Simulation summary

| formula | symmetry | functional | volume [Å³ per atom] |
|---|---|---|---|
| Mo2C (dimolybdenum carbide) | No. 166 | DFT-r2SCAN | 12 |